At the r2SCAN level, CaMgPb (Pnma) shows a colour CIELAB (L*) of 83, a colour CIELAB (a*) of -4, a colour CIELAB (b*) of -1 and a colour CIELAB (C*) of 4.
At the r2SCAN level, Pt<sub>2</sub>MoTa (I4/mmm, #139) shows a colour CIELAB (L*) of 82, a colour CIELAB (a*) of 0.00, a colour CIELAB (b*) of 1 and a colour CIELAB (C*) of 1.
At the r2SCAN level, WVTa<sub>2</sub> (Fm-3m, #225) shows a colour CIELAB (L*) of 75, a colour CIELAB (a*) of 1, a colour CIELAB (b*) of 0.00 and a colour CIELAB (C*) of 1.
According to r2SCAN, Al<sub>4</sub>Sc<sub>5</sub>Y (P4/mmm, #123) has a colour CIELAB (L*) of 81, a colour CIELAB (a*) of -1, a colour CIELAB (b*) of 2 and a colour CIELAB (C*) of 2.
According to r2SCAN, Ir<sub>3</sub>SrB<sub>2</sub> (P6/mmm, #191) has a colour CIELAB (L*) of 73, a colour CIELAB (a*) of -3, a colour CIELAB (b*) of 1 and a colour CIELAB (C*) of 3.
At the r2SCAN level, Cu<sub>5</sub>Pd<sub>5</sub>Y<sub>2</sub> (Pmmm, #47) shows a colour CIELAB (L*) of 81, a colour CIELAB (a*) of 1, a colour CIELAB (b*) of 4 and a colour CIELAB (C*) of 4.
According to r2SCAN, Pd<sub>4</sub>Ca<sub>2</sub>GeSb<sub>3</sub> (P-4m2, #115) has a colour CIELAB (L*) of 79, a colour CIELAB (a*) of -1, a colour CIELAB (b*) of 33 and a colour CIELAB (C*) of 33.
At the r2SCAN level, Rh<sub>2</sub>MgSc (Fm-3m, #225) shows a colour CIELAB (L*) of 77, a colour CIELAB (a*) of -3, a colour CIELAB (b*) of 6 and a colour CIELAB (C*) of 7.